Simulation summary

TPSS run on MoNb2W3 (space group P4/mmm, tetragonal) finished: D(E) averaged from about 0.2 eV below to about 0.2 eV above EF = 0.419 states/eV per atom
r2SCAN+D3(BJ)-ATM run on Zr2TiN (space group P63/mmc, hexagonal) finished: D(E) averaged from about 0.2 eV below to about 0.2 eV above EF = 0.761 states/eV per atom
LDA run on YIrNiP2 (space group I-4m2, tetragonal) finished: D(E) averaged from about 0.2 eV below to about 0.2 eV above EF = 0.619 states/eV per atom
LDA+SOC run on MgFeO2 (space group P4/mmm, tetragonal) finished: D(E) averaged from about 0.2 eV below to about 0.2 eV above EF = 0.723 states/eV per atom, max. atomic spin moment ms = 3.382 μB, maximum magnitude of the site-projected orbital moment = 0.087 μB
WC run on Nb2Ru (space group I4/mcm) finished: D(E) averaged from about 0.2 eV below to about 0.2 eV above EF = 1.068 states/eV per atom
mBEEF run on Co2NbSi2 (space group I4/mmm) finished: D(E) averaged from about 0.2 eV below to about 0.2 eV above EF = 0.419 states/eV per atom
r2SCAN run on Mo3B4 (space group Immm, orthorhombic), fixed Ta3B4 cell finished: D(E) averaged from about 0.2 eV below to about 0.2 eV above EF = 0.482 states/eV per atom
PBEsol+D3(BJ) run on SrSi2 (space group P63/mmc) finished: D(E) averaged from about 0.2 eV below to about 0.2 eV above EF = 0.288 states/eV per atom
MS1 run on SrNiSi2 (space group R-3m, rhombohedral) finished: D(E) averaged from about 0.2 eV below to about 0.2 eV above EF = 0.295 states/eV per atom, mean magnitude of the group velocity on the Fermi surface = 6.738 10⁵ m/s
PBEsol run on W2SiGe (space group Pmmm) finished: D(E) averaged from about 0.2 eV below to about 0.2 eV above EF = 0.651 states/eV per atom, mean magnitude of the group velocity on the Fermi surface = 6.570 10⁵ m/s, arithmetic mean of the Voigt and Reuss shear moduli = 74.42 GPa, aggregate Young's modulus Y (VRH) = 200.8 GPa, Drude plasma energy ħω_p averaged over directions = 8.131 eV, direction-averaged ρλ = 5.933 10⁻¹⁶ Ω m²
MS2 run on VTe4 (space group P4/mcc, tetragonal), fixed TaTe4 cell finished: D(E) averaged from about 0.2 eV below to about 0.2 eV above EF = 0.404 states/eV per atom
LDA (VWN) run on VW (space group Fd-3m, cubic), fixed TaW cell finished: D(E) averaged from about 0.2 eV below to about 0.2 eV above EF = 1.148 states/eV per atom, mean magnitude of the group velocity on the Fermi surface = 4.223 10⁵ m/s